Within HSE06, a defect pair of a Li-for-Ga substitution and a S-for-N substitution in hexagonal gallium nitride (charge +1, spin 1, about Cs symmetry) is found to have a total spin-up minus spin-down population of the Ga atoms of -0.02 electrons, a total spin-up minus spin-down population of the Li atoms of 0.07 electrons, a total spin-up minus spin-down population of the N atoms of 1.88 electrons and a total spin-up minus spin-down population of the S atoms of 0.08 electrons.